Computed values

| Crystal | Symmetry | System | Method | Remark | Result |
|---|---|---|---|---|---|
| free-standing fluorite (Fm-3m) CeO₂(110) slab with 8 cation layers | - | 42 Å² surface cell, 2 × (one O swapped for 2 F) on each of the top and bottom faces | LDA on r2SCAN+rVV10 geometries | not checked against measurements | surface energy (mean of both faces, relative to the crystal and free HF and H2O at 0 K) -0.18 J m⁻²; energy relative to the bulk cubic (fluorite, Fm-3m) phase and free HF and H2O at 0 K -58.9 meV per cation; substitution energy per O replaced with 2 F, relative to the clean slab, with HF as reactant and H₂O as by-product (negative if exothermic) -1.979 eV; absolute vacuum-level difference between the two surfaces 0.00 eV |
| RuAl | Pm3̄m | (320)-oriented surface, miscut from (110), not reconstructed, second most favorable edge in PBEsol at the middle of the chemical potential range, most undercoordinated atom Ru with 8 neighbors, 0.5 Al atoms per period short of the bulk-plus-terrace count | r2SCAN+rVV10 on rescaled PBEsol geometries | not checked against measurements; run without spin, though a magnetic state lies lower | surface energy (chemical potentials midway between the pure elements' limits) 3.31 J m⁻² |